V₈Ta₃Ti (space group P3m1), neutral vanadium-on-Ta antisite (next to 3 Ta, 1 Ti and 12 V), 36-atom cell, from the pure elements by r2SCAN meta-GGA => formation energy 0.8 eV
SnRuMg₂ (space group P6₃/mmc), neutral Sn-on-Mg antisite (Sn_Mg), 32-atom cell, from the pure elements by r²SCAN+rVV10 => formation energy -0.4 eV
Al₂SrAs₂ (space group R3̄m), neutral native Al interstitial (Alᵢ), 35-atom cell, from the pure elements by HSE06 hybrid DFT (remark: doubtful: it includes the strain energy of another functional's geometry) => formation energy 2.5 eV
Zn₂CdBeS₄ (space group Cm), neutral S vacancy defect (Vac_S) (site 5 of 8), 32-atom cell, from the pure elements by r²SCAN+D3(BJ)-ATM (remark: doubtful: it includes the strain energy of another functional's geometry) => formation energy 3.0 eV
AgBO₂ (silver metaborate) (space group C2/m), neutral O vacancy defect (Vac_O) (site 1 of 2), 32-atom cell, from the pure elements by optB86b-vdW (remark: doubtful: it includes the strain energy of another functional's geometry) => formation energy 4.9 eV
AuRhHf₄ (space group P4/mmm), neutral Hf vacancy defect (Vac_Hf) (12-fold site), 24-atom cell, from the pure elements by r2SCAN meta-GGA => formation energy 3.5 eV
Mn₃Rb₂Se₄ (space group Ibam), neutral native Mn interstitial (Mnᵢ), 36-atom cell, from the pure elements by MACE-MPA-0 (machine-learned potential) (remark: not the ground state) => formation energy 0.7 eV
PtNiAl3 (space group P3m1), neutral Al vacancy (site 6 of 9), 45-atom cell, from the pure elements by SCAN+rVV10 (remark: doubtful: it includes the strain energy of another functional's geometry) => formation energy 3.2 eV
SnGe6Se3Te4 (space group Cm), neutral Se vacancy (site 1 of 3), 42-atom cell, from the pure elements by OFR2 (remark: doubtful: it includes the strain energy of another functional's geometry) => formation energy 2.9 eV
Al₄RhEuSi₂ (space group P4/mmm), neutral Rh vacancy defect (Vac_Rh), 32-atom cell, from the pure elements by HSE06 hybrid DFT (remark: doubtful: it includes the strain energy of another functional's geometry) => formation energy 4.7 eV
RhPdBaGe₂ (space group I4̄m2), neutral H interstitial (Hᵢ), 25-atom cell, from the pure elements by HSE06 hybrid DFT (remark: doubtful: it includes the strain energy of another functional's geometry) => formation energy 0.5 eV
Co₆BSi₂ (space group P6̄2m), neutral Si vacancy defect (Vac_Si), 27-atom cell, from the pure elements by HSE06 hybrid DFT (remark: doubtful: it includes the strain energy of another functional's geometry) => formation energy 0.3 eV